Calculated properties

## O vacancy near the SiO$_2$/Si$_{0.5}$Ge$_{0.5}$(001) interface, with Si$_{0.5}$Ge$_{0.5}$ strained to Si, 5.7 Å into the amorphous SiO2 from interface 1, total charge 0, reaction: Si-Si + a free H atom → Si• + H-Si, or a bridge of H
HSE06 + transition-state theory with a kT/h prefactor results
remark: one path at one site in one model; not checked against measurements
base-10 logarithm of the reverse rate constant (s⁻¹) including zero-point energy at 125 °C: -6.7
base-10 logarithm of the reverse rate constant (s⁻¹) including zero-point energy at 400 °C: 1.5

## C [Fd-3m], Si on C's site next to interstitial H, net spin 1 μB at charge 0 and 0 μB at charge -1, in a metastable form at charge -1
HISS + one-dimensional multiphonon theory with HSE06 coupling results
remark: the pair isn't bound at some charges; other routes probably dominate; such values missed their lab check badly, and real capture can be far faster
electron capture cross section by direct multiphonon emission at 300 K for the defect in charge state 0: 6.2e-24 cm²

## amorphous In-Ga-Zn oxide (In:Ga:Zn = 2:1:3), O atom (bonded to 4 Zn at 1.85 to 2.03 Å), defect-free, quenched sample 5
r2SCAN meta-GGA results
remark: such values missed their lab check; a learned potential made the glass; the sign means little, as η is near 1
C_Q (e²qQ/h) of ¹⁷O: 1.85 MHz
EFG asymmetry parameter η: 0.91

## aqueous cleavage of the Si-O bond of Si(C(CH3)3)(CH3)2-OSiH3 (a cluster model of a silylated oxide or low-k film) by H3PO4, extra explicit H2O: 3, etchant: 1 mol/L, pathway: direct, no adduct
ωB97M-V/C-PCM//B3LYP-D4 results
remark: this method missed its lab check
ΔG of the reactant complex vs. separated reactants (25 °C): 31.9 kJ mol⁻¹
Gibbs energy of activation Δ‡G at 25 °C referenced to the separated reactants (Si–O bond making and breaking, 3 hydrogen transfers): 136.5 kJ mol⁻¹
relative free energy of the product complex (PC) at 25 °C, with the sum of the isolated reactants set to zero: 17.4 kJ mol⁻¹

## single interstitial Ir atom in a-Y$_2$O$_3$, total charge +3, E$_F$ halfway between the band edges, sample mean over cells with the metal at each cell's lowest-energy site
PBEsol on r²SCAN geometries results
remark: not checked against measurements; a learned potential made the glass; the glass settled further in some cells
solution energy referenced to bulk Ir: 2.87 eV
solution energy relative to a free Ir atom: -5.50 eV

## O_i defect in amorphous Ga-Zn oxide, cation ratio Ga:Zn = 1:1, site that relaxes to a peroxide ion in charge state 0, with one O bonded to two Ga at 1.92 and 1.93 Å and the second O to two Zn at 2.04 and 2.13 Å
r2SCAN meta-GGA results
remark: a learned potential made the glass; not checked against measurements, and a related check on crystals missed; the RPA puts such levels lower in energy; one site in one model; may include the glass's own relaxation; includes a lasting rearrangement of the glass
(0/-2) transition level below the conduction band: 1.30 eV

## a-GaZnO (Ga:Zn = 1:5), Zn atom (bonded to 4 O; 1.55 Å from the defect) at an O vacancy (charge +2; the missing O was bonded to 4 Zn; nearest metals Zn at 1.6 Å, Zn at 1.9 Å, Zn at 2.2 Å, Zn at 2.5 Å and Zn at 3.1 Å)
HSE06 on r²SCAN geometries results
remark: such values missed their lab check; a learned potential made the glass; includes a lasting rearrangement of the glass
⁶⁷Zn quadrupole coupling constant (C_Q): 37.4 MHz

## second intermediate in the aqueous cleavage of the Si-H bond of Si(SiH3)2(OH)-H (a cluster model of silicon) by water (helped by NH3), 3 further explicit waters, etchant at 1 mol/L, associative path; at this point: with the bond broken and a new group on the center
B3LYP-D4/C-PCM results
d(Si–H) for the bond to the leaving group: 4.443 Å

## homogeneous gas reaction in which SiH$_2$(OCH$_3$)$_2$ and BH$_3$ swap ligands to yield SiH$_3$OCH$_3$ and BH$_2$OCH$_3$
ωB97X-D3(BJ) results
d(Si-O) for the reacting bond of reactant 1: 1.64 Å
Mayer bond order in reactant 1 of the Si–O bond involved in the reaction: 1.16
Hirshfeld charge q_Si in reactant 1: 0.44 e
length of the reacting B–H bond in the second reactant: 1.20 Å
Mayer's bond order for the reacting boron-hydrogen bond in the second-listed reactant: 0.98
Hirshfeld atomic charge q(B) in the second reactant: 0.18 e

## titanium(III) nitride [Fm$\bar{3}$m, No. 225], Os diffusion via vacancies, replacing nitrogen, with a nitrogen-site vacancy as its partner
RPBE on r²SCAN geometries results
remark: the same calculation in r2SCAN missed its lab check
E$_a$ for diffusion at constant c$_v$: 2.02 eV

## gas-phase dissociative ionization e⁻ + MgCp2(OH2) → MgCp(OH2) + Cp⁺ + 2 e⁻
r²SCAN-D4//ωB97X-D3(BJ) results
remark: not checked against measurements
thermochemical onset at 0 K: 11.43 eV

## OH-terminated α-cristobalite SiO$_2$(101) with 4.9 OH nm⁻² as single silanols, reaction O-AlMeCl* + NH2 → O-AlCl(CH2)* + NH3 (hydrogen abstraction by a radical; following O-H* + AlMe2Cl → O-AlMeCl* + CH4; the grafted Al is bonded to one O and one OH of the surface), 1.63 nm² supercell
rev-vdW-DF2//r²SCAN+rVV10 results
remark: not checked against measurements; no other adsorption site was searched
E$_{ads}$ before reaction (negative = bound): -0.10 eV

## gas-phase dissociative electron attachment e⁻ + TeMe(OtBu) → Te(OtBu)⁻ + CH3
CCSD(T)//ωB97X-D3(BJ) results
remark: not checked against measurements
thermochemical onset at 0 K: 0.36 eV

## amorphous In-Ga-Zn oxide (In:Ga:Zn = 3:2:1), In atom (bonded to 6 O; 2.71 Å from the defect) at interstitial H (charge +1; as a hydroxyl; nearest metals Ga at 2.5 Å, In at 2.7 Å, Zn at 2.8 Å, Ga at 3.1 Å and In at 3.1 Å)
r2SCAN meta-GGA results
remark: such values missed their lab check, which had only other elements; a learned potential made the glass; includes a lasting rearrangement of the glass
indium-115 quadrupolar coupling C_Q: -199 MHz
EFG asymmetry parameter η: 0.63

## Ge–Ge bond cleavage in Ge(GeH$_3$)$_2$(OH)-GeH$_3$ (Ge cluster model) by H2O, assisted by H$_3$PO$_4$, in aqueous solution, extra explicit H2O: 3, etchant: 1 mol/L, pathway: direct, no adduct
r²SCAN-D4/SMD//B3LYP-D4 results
remark: this method missed its lab check; ωB97M-V's barriers for Ge and SiGe are far above those from measured etch rates
activation free energy at 25 °C (largest rise from the reactants or any earlier minimum): 140.1 kJ mol⁻¹
log10 k (Eyring, per bond, k in s⁻¹, 25 °C, 1 M etchant): -11.8

## amorphous phase of In-Ga-Zn-O with 1:1:4 cation stoichiometry, In atom (neighbours O at 2.06, 2.08 and 2.08 Å; nearest metal In at 3.27 Å; 2.82 Å from the defect) with the most spin in its sphere at an O vacancy holding one H (charge 0; as H on metal; the missing O was bonded to 1 Ga and 2 Zn; nearest metals Ga at 1.9 Å, Zn at 2.0 Å, Zn at 2.3 Å, In at 2.8 Å and Zn at 3.5 Å)
HSE06 on r²SCAN geometries results
remark: a learned potential made the glass; it may ionize in a larger cell; this form is never the stable one in HSE06
s-like net spin within the atom's PAW radius: 0.173 electrons
p-projected spin density integrated over the atomic PAW sphere: 0.081 electrons
d-projected spin population within the atomic PAW sphere: 0.006 electrons

## the reaction HI* → H* + I* on Si-terminated NbSi2(10-12) precovered with 9.8 Si per nm², 1.53 nm² cell
optB88-vdW//rev-vdW-DF2 results
remark: the same calculation in rev-vdW-DF2 missed its lab check on clean surfaces' barriers; an adsorbed state may be short-lived; no saddle, as the path falls straight to the products; the top lies below the separated reactants or products
barrier along the proposed path, relative to the adsorbed reactant: -0.06 eV

## Si(100)-(2×1), with one H on each dimer atom, gain peak (mostly the Si-H stretch of SiH bonded to three Si; the lower in wavenumber of 2 such) in the infrared difference spectrum (after less before, reacting groups only, field normal to the surface, 20 cm-1 line width) of the step Si-H* + Mo(NtBu)2(NMe2)2 → Si-Mo(NtBu)2(NMe2)* + HNMe2, 1.2 nm² cell
r²SCAN+rVV10 results
remark: not checked against measurements; the product may have lower forms
IR intensity increase ΔI per cell, as one line of the same peak height: 12 km/mol

## rhodium aluminide [Pm$\bar{3}$m, No. 221], Ga diffusion via vacancies, Al-substitutional, in a pair with V_Al, rich limits at Δμ$_i$ = 0 or zero vacancy formation energy, whichever is reached first, without other compounds
PBEsol on r²SCAN geometries results
remark: the same calculation in r2SCAN missed its lab check; diffusion in real samples may be far faster
Q with thermal equilibrium vacancies (Rh-rich limit): 2.08 eV
Q with thermal equilibrium vacancies (Al-rich limit): 4.02 eV

## HfO2 [Pca21], Mg on Hf's site, charge -1, spin 1/2, about C1 symmetry, nucleus: O with 3 Hf at 2.05 to 2.14 Å, 2.83 Å from the atom with the most spin
r²SCAN on HSE06 geometries results
remark: this charge is never the stable one; the electron may be partly the host's own; in a test radical the isotropic part was over 25% off the all-electron value
isotropic ¹⁷O hyperfine constant A$_{iso}$: -3.61 MHz
anisotropic ¹⁷O hyperfine coupling constant b (A∥ = a + 2b): -3.57 MHz

## HCOOH(ad) → HCOO(ad) + H(ad) on Cp/Ru(10$\bar{1}$5) (Cp precoverage 1.8 × 10¹⁴ cm⁻²), surface cell area 1.69 nm²
harmonic transition-state theory on RPBE//rev-vdW-DF2 results
remark: any barrier to entering the layer is left out
log₁₀ of the reaction probability per gas-surface collision at 300 °C, without blocking by the layer: -1.1

## yttrium-doped wurtzite AlN (25% of cation sites) with dopants filling consecutive basal planes in turn, zero stress, Al$_{36}$Y$_{12}$N$_{48}$ supercell, lowest-energy unconstrained polarization switching path found for 48 formula units
r²SCAN+rVV10 results
remark: not checked against measurements
polarization reversal barrier: 37.7 meV per formula unit

## gas-phase ligand swap Nb(N(CH$_3$)$_2$)5 + SiH$_2$Cl$_2$ → Nb(N(CH$_3$)$_2$)4Cl + SiH$_2$ClN(CH$_3$)$_2$
ωB97X-D3(BJ) results
newly formed Nb–Cl bond distance in product 1: 2.47 Å
Mayer bond index for the Nb-Cl bond formed in the first product: 1.02
Hirshfeld atomic charge of niobium in product 1: 0.82 e
new Si–N bond length in the second product: 1.70 Å
BO_Mayer(Si–N) of the new bond in product 2: 1.21
Hirshfeld charge of the silicon atom in the second product: 0.36 e

## zinc blende ZnO with Ce on 4.17% of the cation sites and compensating vacancies on 4.17% of the cation sites, stress-free, one quasi-random Zn44Ce2O48 cell
DFT (PBEsol) results
remark: not checked against measurements
unit-cell edge length a: 4.549 Å